Calculated properties

[RPBE-D3//r²SCAN+rVV10] AlEt3 adsorbed on bare hexagonal La2O3(0001), adsorbed as the whole molecule, 0.83 per square nanometre (remark: not checked against measurements; counts from the monomer, though the vapour can be largely dimers): E_slab+ads − E_slab − E_ads,free = -1.99 eV
[rev-vdW-DF2//r²SCAN+rVV10] LaCl3(10-10), reaction La* + 3 Cl* + N2H4(g) → La vacancy + LaCl3(N2H4)(g) at a top La atom (originally bonded to 8 Cl), 1.96 nm² cell (remark: not checked against measurements): energy change of the overall reaction per etched atom = 3.25 eV
[rev-vdW-DF2//r²SCAN+rVV10] amorphous SiO2 with 4.1 F per nm², etch step (*O)SiF3 + Cl(g) → *O• + SiClF3(g) (Cl• breaking the last Si-O back bond, from the Si side; once the site has reacted with 2 HF), at a site where one Si atom starts bonded to F at 1.56, F at 1.57, F at 1.57, O at 1.60 Å, 1.45 nm² cell (remark: r2SCAN+rVV10 missed its lab check on barriers; one patch of a glass that a learned potential made; one site of one small amorphous model; semilocal DFT tends to lower or remove radicals' barriers; the surface is metastable, as it has a lower form; without the halogen atom's spin-orbit coupling): energy of the transition state relative to the isolated reactants = 1.04 eV
[r2SCAN] gallium monophosphide, point defect Sb_Ga, spin magnetic moments of 1 and 0 μB in charge states +1 and 0, respectively (remark: other motions may carry the capture; such barriers missed their lab check, and real ones can be far lower): ΔEb for e⁻ capture (Marcus), initial charge state +1 = 0.29 eV
[r2SCAN] amorphous In-Ga oxide (In:Ga = 1:5), Ga atom (bonded to 4 O; 2.72 Å from the defect) at an O vacancy (charge +2; the missing O was bonded to 2 Ga; nearest metals Ga at 2.7 Å, Ga at 2.7 Å, Ga at 2.9 Å, Ga at 2.9 Å and Ga at 3.4 Å) (remark: such values missed their lab check; a learned potential made the glass; includes a lasting rearrangement of the glass): ⁷¹Ga quadrupole coupling constant (C_Q) = 27.1 MHz, η (EFG) = 0.27
[DD-PBE0 on r²SCAN geometries] extra iridium atom in a borosilicate glass with four B to 15 Si atoms, q = -1, EF = Eg/2 above the VBM, average of the lowest-energy sites of all cells (remark: not checked against measurements; the glass is a bond-switching model): solution energy relative to a free Ir atom = 1.03 eV
[transition-state theory on rev-vdW-DF2//r²SCAN+rVV10] bare Si(100), with buckled dimers (p(2×2)), reaction SiH2Cl2 → SiH2Cl* + Cl* (dissociative adsorption), 1.18 nm² cell (remark: r2SCAN+rVV10 missed its lab check on barriers; a barrierless path may exist): log10 of the reaction rate per free site (s⁻¹) from the gas phase at 1 Torr and 200 °C = 4.2, log10 of the reaction rate per free site (s⁻¹) from the gas phase at 1 Torr and 300 °C = 3.6, log10 of the reaction rate per free site (s⁻¹) from the gas phase at 1 Torr and 400 °C = 3.2, log_10 k(100 °C) for barrier crossing by the adsorbed reactant (k in s⁻¹) = 10.8, log_10 k(200 °C) for barrier crossing by the adsorbed reactant (k in s⁻¹) = 11.0, log_10 k(300 °C) for barrier crossing by the adsorbed reactant (k in s⁻¹) = 11.1
[PBEsol] GaN(10-10) with NH2 and H coadsorbed one per site on all first-layer Ga and N atoms respectively, band of the N-H stretch of hydrogen-bonded NH2 bonded to Ga (one mode per cell) at the reacting site after the step N-H* + HfCl4 → N-HfCl3* + HCl, cell covering 1.0 square nanometres (remark: the product may have lower forms): harmonic frequency = 3094 cm^-1